Task: estimate the transition-state theory on r²SCAN+rVV10 result for H2O adsorbed on a full inhibitor layer of butanethiol (bound by BuSH + OH* → C4H9S* + H2O; 3.3 per nm²) on amorphous HfO₂ film surface with an areal OH density of 6.7/nm² (A = 1.19 nm² per cell) (remark: this method missed its lab check on layers' densities and losses; one patch of a glass that a learned potential made).
Answer: Arrhenius activation energy for molecular desorption (250 °C) 0.60 eV, log10 of the desorption prefactor of the molecularly adsorbed species in s⁻¹ at 250 °C 16.1, log10 of the molecular desorption rate constant in s⁻¹ at 150 °C 9.0, log10 of the molecular desorption rate constant in s⁻¹ at 250 °C 10.4, log10 of the molecular desorption rate constant in s⁻¹ at 350 °C 11.3 and log10 of the molecular desorption rate constant in s⁻¹ at 450 °C 12.0

Task: estimate the transition-state theory on rev-vdW-DF2//r²SCAN+rVV10 result for WF6 adsorbed on a full inhibitor layer of aniline (bound by aniline → C6H6N* + ½ H2; 4.5 per nm²), less one molecule per cell, on TiN(100) (clean surface) (A = 1.78 nm² per cell) (remark: not checked against measurements; it binds more strongly between the inhibitors; the adsorbed precursor is ionized, so this holds only at about one per cell; with estimated vibrations).
Answer: Arrhenius activation energy for molecular desorption (400 °C) 0.47 eV, log10 of the molecular desorption rate constant in s⁻¹ at 250 °C 10.9, log10 of the molecular desorption rate constant in s⁻¹ at 400 °C 12.0 and log10 of the molecular desorption rate constant in s⁻¹ at 550 °C 12.6

Task: estimate the transition-state theory on optB88-vdW//r²SCAN+rVV10 result for dichlorobis(cyclopentadienyl)hafnium adsorbed on amorphous SiO2 with 4.1 OH per nm² (1.45 nm² cell) (remark: not checked against measurements; one patch of a glass that a learned potential made; the reference surface relaxed to a lower form; the slab has a lower form).
Answer: Arrhenius activation energy for molecular desorption (250 °C) 1.46 eV, log10 of the molecular desorption rate constant in s⁻¹ at 150 °C 1.0, log10 of the molecular desorption rate constant in s⁻¹ at 250 °C 4.3, log10 of the molecular desorption rate constant in s⁻¹ at 350 °C 6.6 and log10 of the molecular desorption rate constant in s⁻¹ at 450 °C 8.2

Q: What does transition-state theory on HSE06-D3(BJ)//r²SCAN+rVV10 give for Mo(C6H6)2 adsorbed on a full inhibitor layer of acetic acid (bound by AcOH + NH2* → C2H3O2* + NH3; 4.3 per nm²) on amorphous Si3N4 with 4.3 NH2 and 4.3 NH per nm² (1.16 nm² cell) (remark: not checked against measurements; a structure isn't fully relaxed; one patch of a glass that a learned potential made; the slab has a lower form; with estimated vibrations)?
A: The Arrhenius activation energy for molecular desorption (250 °C) is 0.64 eV, the log10 of the molecular desorption rate constant in s⁻¹ at 150 °C is 8.7, the log10 of the molecular desorption rate constant in s⁻¹ at 250 °C is 10.2 and the log10 of the molecular desorption rate constant in s⁻¹ at 350 °C is 11.2.

Q: What does transition-state theory on r²SCAN+rVV10 give for tetrakis(tert-butoxo)hafnium adsorbed on AlN(0001) fully covered by NH₂ and NH₃ in a 3:1 ratio, one per top Al site (A = 1.00 nm² per cell) (remark: not checked against measurements; crowded by its periodic images; the polar slab has an unscreened field)?
A: The Arrhenius activation energy for molecular desorption (250 °C) is 1.04 eV, the log10 of the desorption prefactor of the molecularly adsorbed species in s⁻¹ at 250 °C is 19.4, the log10 of the molecular desorption rate constant in s⁻¹ at 150 °C is 6.9, the log10 of the molecular desorption rate constant in s⁻¹ at 250 °C is 9.3, the log10 of the molecular desorption rate constant in s⁻¹ at 350 °C is 10.9 and the log10 of the molecular desorption rate constant in s⁻¹ at 450 °C is 12.1.

Task: estimate the transition-state theory on r²SCAN+rVV10 result for acetone adsorbed on Cu(111) (clean surface) (A = 0.88 nm² per cell).
Answer: Arrhenius activation energy for molecular desorption (250 °C) 0.52 eV, log10 of the desorption prefactor of the molecularly adsorbed species in s⁻¹ at 250 °C 15.7, log10 of the molecular desorption rate constant in s⁻¹ at 150 °C 9.4, log10 of the molecular desorption rate constant in s⁻¹ at 250 °C 10.6, log10 of the molecular desorption rate constant in s⁻¹ at 350 °C 11.4 and log10 of the molecular desorption rate constant in s⁻¹ at 450 °C 12.0

Task: estimate the transition-state theory on r²SCAN+rVV10 result for phenol adsorbed on Ru(0001) (clean surface) (A = 1.01 nm² per cell).
Answer: Arrhenius activation energy for molecular desorption (250 °C) 2.93 eV, log10 of the desorption prefactor of the molecularly adsorbed species in s⁻¹ at 250 °C 18.4, log10 of the molecular desorption rate constant in s⁻¹ at 150 °C -16.4, log10 of the molecular desorption rate constant in s⁻¹ at 250 °C -9.8, log10 of the molecular desorption rate constant in s⁻¹ at 350 °C -5.2 and log10 of the molecular desorption rate constant in s⁻¹ at 450 °C -2.0

Task: estimate the transition-state theory on r²SCAN+rVV10 result for (benzene)(1,3-cyclohexadiene)ruthenium adsorbed on amorphous MoO₃ surface bearing 4.1 OH groups per square nanometer, a model of the native oxide on Mo metal (A = 1.46 nm² per cell) (remark: not checked against measurements; one patch of a glass that a learned potential made).
Answer: Arrhenius activation energy for molecular desorption (250 °C) 1.67 eV, log10 of the desorption prefactor of the molecularly adsorbed species in s⁻¹ at 250 °C 18.3, log10 of the molecular desorption rate constant in s⁻¹ at 150 °C -1.6, log10 of the molecular desorption rate constant in s⁻¹ at 250 °C 2.2, log10 of the molecular desorption rate constant in s⁻¹ at 350 °C 4.8 and log10 of the molecular desorption rate constant in s⁻¹ at 450 °C 6.6

Task: estimate the transition-state theory on rev-vdW-DF2//r²SCAN+rVV10 result for bis(ethylcyclopentadienyl)ruthenium adsorbed on a full inhibitor layer of butylphosphonic acid (bound by BuPO3H2 + OH* → PC4H10O3* + H2O; 1.4 per nm²), less one molecule per cell, on amorphous WO₃ with an OH density of 4.1 nm⁻², as a model of native W oxide (A = 1.46 nm² per cell) (remark: not checked against measurements; one patch of a glass that a learned potential made; with estimated vibrations).
Answer: Arrhenius activation energy for molecular desorption (250 °C) 1.08 eV, log10 of the molecular desorption rate constant in s⁻¹ at 150 °C 5.4, log10 of the molecular desorption rate constant in s⁻¹ at 250 °C 7.9 and log10 of the molecular desorption rate constant in s⁻¹ at 350 °C 9.5

Q: What does transition-state theory on rev-vdW-DF2//r²SCAN+rVV10 give for tetrakis(dimethylamido)zirconium adsorbed on Mo(110) (clean surface) (A = 1.12 nm² per cell) (remark: this method missed its lab check on desorption; crowded by its periodic images)?
A: The Arrhenius activation energy for molecular desorption (250 °C) is 3.39 eV, the log10 of the molecular desorption rate constant in s⁻¹ at 150 °C is -16.9, the log10 of the molecular desorption rate constant in s⁻¹ at 250 °C is -9.2, the log10 of the molecular desorption rate constant in s⁻¹ at 350 °C is -4.0 and the log10 of the molecular desorption rate constant in s⁻¹ at 450 °C is -0.2.

Task: estimate the transition-state theory on r²SCAN+rVV10 result for tetrakis(dimethylamido)hafnium adsorbed on a full inhibitor layer of butyl(dimethylamino)dimethylsilane (bound by SiMe2(nBu)(NMe2) → SiC8H20N* + ½ H2; 2.0 per nm²), less one molecule per cell, on W(110) (clean surface) (A = 1.48 nm² per cell) (remark: not checked against measurements; with estimated vibrations).
Answer: Arrhenius activation energy for molecular desorption (250 °C) 0.75 eV, log10 of the desorption prefactor of the molecularly adsorbed species in s⁻¹ at 250 °C 19.1, log10 of the molecular desorption rate constant in s⁻¹ at 150 °C 10.1, log10 of the molecular desorption rate constant in s⁻¹ at 250 °C 11.8 and log10 of the molecular desorption rate constant in s⁻¹ at 350 °C 13.0

Q: What does transition-state theory on ωB97M-V//r²SCAN+rVV10 give for aniline adsorbed on hydroxylated (0001) face of hexagonal wurtzite ZnO with OH in bridging positions at 5.6 groups per nm² (A = 1.08 nm² per cell) (remark: not checked against measurements; includes a rearrangement of the surface; the polar slab has an unscreened field)?
A: The Arrhenius activation energy for molecular desorption (250 °C) is 1.56 eV, the log10 of the molecular desorption rate constant in s⁻¹ at 150 °C is -0.2, the log10 of the molecular desorption rate constant in s⁻¹ at 250 °C is 3.4, the log10 of the molecular desorption rate constant in s⁻¹ at 350 °C is 5.8 and the log10 of the molecular desorption rate constant in s⁻¹ at 450 °C is 7.5.

Q: What does transition-state theory on optB88-vdW//r²SCAN+rVV10 give for Mo(CO)6 adsorbed on a full inhibitor layer of iodoethane (bound by EtI + H* → C2H5* + HI; 4.5 per nm²) on amorphous Al₂O₃ film surface with an areal OH density of 7.2/nm² (A = 1.11 nm² per cell) (remark: not checked against measurements; one patch of a glass that a learned potential made; the slab has a lower form; with estimated vibrations)?
A: The Arrhenius activation energy for molecular desorption (250 °C) is 0.68 eV, the log10 of the molecular desorption rate constant in s⁻¹ at 150 °C is 8.3, the log10 of the molecular desorption rate constant in s⁻¹ at 250 °C is 9.8 and the log10 of the molecular desorption rate constant in s⁻¹ at 350 °C is 10.9.

Q: What does transition-state theory on ωB97M-V//r²SCAN+rVV10 give for HfCl4 adsorbed on a full inhibitor layer of trimethoxy(propyl)silane (bound by Si(nPr)(OMe)3 + H* → SiC5H13O2* + CH4O; 1.6 per nm²), less one molecule per cell, on amorphous Ta₂O₅ film surface with an areal OH density of 4.7/nm² (A = 1.27 nm² per cell) (remark: not checked against measurements; one patch of a glass that a learned potential made; the slab has a lower form; with estimated vibrations)?
A: The Arrhenius activation energy for molecular desorption (250 °C) is 1.92 eV, the log10 of the molecular desorption rate constant in s⁻¹ at 150 °C is -4.2, the log10 of the molecular desorption rate constant in s⁻¹ at 250 °C is 0.2 and the log10 of the molecular desorption rate constant in s⁻¹ at 350 °C is 3.1.

Task: estimate the transition-state theory on HSE06-D3(BJ)//r²SCAN+rVV10 result for bis(ethylcyclopentadienyl)ruthenium adsorbed on a full inhibitor layer of butylphosphonic acid (bound by BuPO3H2 + OH* → PC4H10O3* + H2O; 4.5 per nm²), less one molecule per cell, on hydroxylated m-ZrO₂(1̄11), bridging OH coverage 4.5 nm⁻² (A = 1.33 nm² per cell) (remark: not checked against measurements; the reference layer relaxed to a lower form; with estimated vibrations).
Answer: Arrhenius activation energy for molecular desorption (250 °C) 0.86 eV, log10 of the molecular desorption rate constant in s⁻¹ at 150 °C 8.0, log10 of the molecular desorption rate constant in s⁻¹ at 250 °C 10.0 and log10 of the molecular desorption rate constant in s⁻¹ at 350 °C 11.3

Q: What does transition-state theory on r²SCAN+rVV10 give for (dimethylamino)trimethylsilane adsorbed on Si(100)-(2×1) with one Si–OH and one Si–H per dimer and all Si–OH sites along the same edge of the row (A = 1.18 nm² per cell) (remark: not checked against measurements)?
A: The Arrhenius activation energy for molecular desorption (250 °C) is 0.73 eV, the log10 of the desorption prefactor of the molecularly adsorbed species in s⁻¹ at 250 °C is 17.9, the log10 of the molecular desorption rate constant in s⁻¹ at 150 °C is 9.2, the log10 of the molecular desorption rate constant in s⁻¹ at 250 °C is 10.9, the log10 of the molecular desorption rate constant in s⁻¹ at 350 °C is 12.0 and the log10 of the molecular desorption rate constant in s⁻¹ at 450 °C is 12.8.